First-principles data

NiAl(110) (clean surface), surface Ni atom (bonded to 6 Al and 4 Ni, and to C of the adsorbate; level with the adsorbate-free surface's top heavy atom) beside reacted Cr(CO)6 (split into C5CrO5 (on Al and Ni) and CO (on Ni)), at a coverage of 1.08/nm² by r²SCAN on r²SCAN+rVV10 geometries (remark: other products may be lower) -> Ni Bader charge (ground state) -1.31 e, Ni Bader charge (core-hole state, incl. hole charge) -0.63 e
dissociative ionization of gaseous OCH$_{2}$CF$_{3}$ to CF$_{3}$⁺ + HCHO + 2e⁻ by electron impact, parent molecule: 2,2,2-trifluoroethoxyl radical by r²SCAN-D4//ωB97X-D3(BJ) (remark: not checked against measurements) -> thermochemical threshold E$_{th}$(0 K) 10.00 eV
the aqueous cleavage of the Si-O bond of Si(OSiH3)F2-OSiH3 (a cluster model of SiO2) by water, 3 further explicit waters, in pure water, an alternative to the lowest path found, associative path by LC-ωPBE-D3(BJ)/SMD//B3LYP-D4 (remark: this method missed its lab check) -> Gibbs free energy of activation ΔG‡ at 25 °C for the greatest climb from the reactants or any previously reached minimum 43.6 kJ/mol
bimolecular gas-phase abstraction step SiCl$_{3}$ + NbF$_{5}$ → SiCl$_{3}$F + NbF$_{4}$ by ωB97M-V//ωB97X-D3(BJ) -> quantum tunnelling correction factor at 100 °C from the Eckart model for the highest transition state 1, quantum tunnelling correction factor at 200 °C from the Eckart model for the highest transition state 1, quantum tunnelling correction factor at 300 °C from the Eckart model for the highest transition state 1, quantum tunnelling correction factor at 400 °C from the Eckart model for the highest transition state 1
hydroxylated monoclinic ZrO$_{2}$ ($\bar{1}$11) surface with a bridging OH density of 4.5 nm⁻², reaction SiMe3(NMe2) → SiMe3* + NMe2* (SiMe3(NMe2) = (dimethylamino)trimethylsilane), in-plane cell area 1.33 nm², pressure of the gas 10 Pa by transition-state theory on HSE06-D3(BJ)//r²SCAN+rVV10 (remark: r2SCAN+rVV10 missed its lab check on sticking probabilities; includes a rearrangement of the surface; the product can fall back, so it assumes a further step that takes 1 s; the saddle may be that of another motion; with estimated vibrations) -> log10 of the net turnover frequency in s⁻¹ at 150 °C, neglecting competing reactions -4.5, log10 of the net turnover frequency in s⁻¹ at 250 °C, neglecting competing reactions -5.6, log10 of the net turnover frequency in s⁻¹ at 350 °C, neglecting competing reactions -7.2, log10 of the net turnover frequency in s⁻¹ at 450 °C, neglecting competing reactions -8.4
clean (111) surface of copper, reaction CH3S* → CH3* + S* at a full inhibitor layer of methanethiol (bound by MeSH → CH3S* + ½ H2; 6.1 per nm²), 1.48 nm² surface unit cell by transition-state theory on r²SCAN+rVV10 (remark: this method missed its lab check on layers' densities and losses; other bonds change too; the product can fall back, so it assumes a further step that takes 1 s; the products may lie far above their lowest places) -> log10 of the net turnover frequency in s⁻¹ at 150 °C, neglecting competing reactions -4.9, log10 of the net turnover frequency in s⁻¹ at 250 °C, neglecting competing reactions -4.0, log10 of the net turnover frequency in s⁻¹ at 350 °C, neglecting competing reactions -3.3, log10 of the net turnover frequency in s⁻¹ at 450 °C, neglecting competing reactions -2.9
diamond cubic Si (Fd-3m), Be on Si's site, charge -2, no free-carrier scattering, 1e20 defects/cm³ by PBEsol (partly with r²SCAN force constants) + T-matrix and Boltzmann transport (remark: the same calculation in r2SCAN missed its lab check on dopants that give free carriers) -> 200 K lattice thermal conductivity 178 W/m-K, 400 K lattice thermal conductivity 78.0 W/m-K, 600 K lattice thermal conductivity 49.6 W/m-K
gaseous AsF2Br, name: bromodifluoroarsine by binary-encounter-Bethe (BEB) theory on Hartree-Fock orbitals with an ωB97M-V threshold (remark: not checked against measurements) -> total electron ionization cross section at 12 eV 0.102 Å², total electron ionization cross section at 15 eV 1.00 Å², total electron ionization cross section at 20 eV 2.58 Å², total electron ionization cross section at 30 eV 5.21 Å², total electron ionization cross section at 50 eV 7.57 Å², total electron ionization cross section at 70 eV 8.22 Å²
NH$_{2}$N* dissociation to NHN* + H* at the (111) surface of rhodium by RPBE//rev-vdW-DF2 (remark: not checked against measurements) -> reaction energy at infinite separation of the adsorbed species 0.16 eV
bare RuAl(110), C atom (bonded to 3 C and Ru) of intact adsorbed Ru(EtCp)2, coverage 1.00 per nm² by r²SCAN+rVV10 (remark: partly dissociated, with a bond stretched by over 18%; at best metastable, as a reacted form is lower) -> length of the shortest carbon–carbon bond 1.41 Å, C-C bond length (max) 1.48 Å, bond length d(C-Ru) 2.37 Å, z coordinate relative to the highest non-hydrogen atom of the slab without adsorbate 3.1 Å
tungsten hemicarbide (W$_{2}$C) (#162), vacancy-mediated migration of copper, occupying the W lattice site, associated with a missing W atom by PBEsol on r²SCAN geometries (remark: not checked against measurements) -> solute–vacancy binding enthalpy at 0 K (positive when the pair is bound) 0.12 eV
amorphous Al$_{2}$O$_{3}$ with 7.2×10¹⁴ OH/cm², reaction O-H* + Mo(NtBu)2(NMe2)2 → O-Mo(NtBu)2(NMe2)* + HNMe2 (Mo(NtBu)2(NMe2)2 = bis(tert-butylimido)bis(dimethylamido)molybdenum) at a full inhibitor layer of bis(dimethylamino)dimethylsilane (bound by SiMe2(NMe2)2 + H* → SiC4H12N* + C2H7N; 1.8 per nm²), less one molecule per cell,, 1.11 nm² surface unit cell by HSE06-D3(BJ)//r²SCAN+rVV10 (remark: not checked against measurements; one patch of a glass that a learned potential made; the slab has a lower form; the top may be a constrained point on the way into the layer) -> E$_{TS}$ − E(separated reactants) -0.72 eV, TS energy on the inhibited surface relative to that on the uninhibited surface, each at its best site 0.49 eV
an isolated pair of neutral Kr and Ba atoms, lowest electronic state found, relative to the separate atoms by scalar-relativistic r²SCAN (remark: not checked against measurements) -> two-body interaction energy at 3.75 Å separation 0.101 eV, two-body interaction energy at 4 Å separation 0.075 eV
a-In–Ga–Zn–O with cation ratio In:Ga:Zn = 1:1:2, O atom (bonded to 1 In, 1 Ga and 2 Zn at 1.88 to 2.31 Å), pristine structure from quench run 5 by HSE06 on r²SCAN geometries (remark: such values missed their lab check; a learned potential made the glass; the sign means little, as η is near 1) -> ¹⁷O NMR quadrupolar coupling parameter C_Q -3.59 MHz
amorphous SiO$_{2}$ with 4.1×10¹⁴ OH/cm², reaction O-[C3H9Si]* + Ir(acac)3 → O-Ir(acac)2* + [C3H9Si]acac (Ir(acac)3 = tris(acetylacetonato)iridium) at a full inhibitor layer of (dimethylamino)trimethylsilane (bound by SiMe3(NMe2) + H* → SiC3H9* + C2H7N; 2.8 per nm²), less one molecule per cell,, 1.45 nm² surface unit cell by ωB97M-V//r²SCAN+rVV10 (remark: not checked against measurements; a higher saddle may lie on the way; one patch of a glass that a learned potential made; the slab has a lower form) -> E$_{TS}$ − E(separated reactants) 1.82 eV, E$_{a}$ from the adsorbed state 2.75 eV
P21/c HfO$_{2}$ with 12.5% of the cations replaced by Si, 0 GPa, Hf$_{28}$Si$_{4}$O$_{64}$ quasirandom supercell, single configuration by GGA-PBEsol (remark: the monoclinic phase is strongly distorted) -> mean static relative permittivity at constant strain 19.2, smallest principal value of ε$_{r}$^S (static) 15.7, middle eigenvalue of the static dielectric tensor at fixed strain 19.8, highest principal static relative permittivity at constant strain 22.0
tetragonal (P42/nmc) HfO2 with Er on 18.8% of the cation sites and compensating vacancies on 4.69% of the O sites, stress-free, one quasi-random Hf26Er6O61 cell by r²SCAN+rVV10 (remark: the tetragonal cell is distorted, and is tetragonal only on average; nearer to cubic than to tetragonal) -> mean Er charge state from Bader partitioning, positive for electron loss 2.23 e, mean Hf charge state from Bader partitioning, positive for electron loss 2.73 e, mean O charge state from Bader partitioning, positive for electron loss -1.38 e
Pca2_1 Hf$_{0.5}$Zr$_{0.5}$O$_{2}$ (110) slab in vacuum (8 cation layers), polar c axis, alternating Hf and Zr planes, under +3% biaxial strain, clean surfaces by one-shot HSE06 on r²SCAN+rVV10 orbitals and geometries (remark: this method missed its lab check; the k-mesh can miss a band edge) -> IP (bulk VBM, average of both sides) 6.92 eV
reduced-density amorphous InGaZnO$_{4}$ (ρ = 5.24 g cm⁻³), Zn atom (bonded to 4 O at 1.96 to 2.01 Å), pristine structure from quench run 8 by r²SCAN with semicore states (remark: such values missed their lab check; a learned potential made the glass) -> ⁶⁷Zn quadrupole coupling constant (C_Q) 23.8 MHz
gallium monophosphide (GaP), pair made of a vacant gallium site and titanium replacing gallium (Va$_{\mathrm{Ga}}$–Ti$_{\mathrm{Ga}}$), most stable configuration on the diffusion path by r²SCAN (remark: not checked against measurements) -> ΔV$_{rel}$ (q = -2, E$_{F}$ = E$_{V}$) -6.7 Å³, relaxation volume in charge state -2 with the Fermi level at the conduction band minimum -0.6 Å³
HF-adsorbed fluorinated w-ZnO(10$\bar{1}$0) (rearranged, with surface F, 0.7 HF/nm²), surface unit cell of 1.34 nm² by r²SCAN+rVV10 (remark: a rebuilt layer, which a real surface needn't reach) -> average Bader charge on added H atoms coordinated to 1 O 0.58 e, d_H-O (avg.), added H bound to 1 O 0.963 Å
the gas-phase reaction SeH(OtBu) → SeH + OtBu by a collision-limit estimate on r²SCAN-D4//PBE0-D3(BJ) (remark: not checked against measurements) -> log10 of the upper limit to the high-pressure-limit rate constant (s⁻¹) at 200 °C -4.6, log10 of the upper limit to the high-pressure-limit rate constant (s⁻¹) at 300 °C -0.7, log10 of the upper limit to the high-pressure-limit rate constant (s⁻¹) at 400 °C 2.0
gaseous SiMe(OMe)3, name: trimethoxy(methyl)silane by ωB97X-D3(BJ) -> maximum O-Si-O angle 111 degrees
amorphous TiO$_{2}$ with 4.1×10¹⁴ OH/cm², reaction HfCp(NMe2)3 → Hf(C5H5)(NMe2)2* + NMe2* (HfCp(NMe2)3 = (cyclopentadienyl)tris(dimethylamido)hafnium), 1.46 nm² surface unit cell by HSE06-D3(BJ)//r²SCAN+rVV10 (remark: r2SCAN+rVV10 missed its lab check on barriers; a higher saddle may lie on the way; one patch of a glass that a learned potential made) -> E$_{TS}$ − E(separated reactants) -1.89 eV